Calculated properties

Crystal, Symmetry, Case, Method, Remark, Electron affinity [eV]
(100) TaIrO4 surface, C2/m, thickness t = 17.8 Å, MS0, -, 5.35
GaAlSe3, R3c, "(11-20) surface, 9.7 Å film", PBEsol, "doubtful: the cells may differ in a second way, such as a distortion that only some of them made, so their differences needn't come from the stated change", 4.38
RbIF, -, "(101) slab, thickness: approx. 8 Å, indexing: ordered cell, substitution: K for outermost Rb", HSE06, -, 2.76
Fr2PtI6, -, "(111) slab, around 13 Å in thickness, indices relative to the ordered structure's axes", HSE12, -, 4.38
(101) Hg2SiS4 surface, I-42m, thickness t = 5.0 Å, LDA, -, 4.33
(001) ScSbO4 surface, P2_1/c, thickness t = 13.2 Å, r2SCAN, -, 4.42
SrTiN2, P4/nmm, "(100) surface, 17.3 Å film", r2SCAN, -, 2.14
CaI2, -, "Se substituting for I in a sheet, 1 in 24", PBEsol, -, 5.99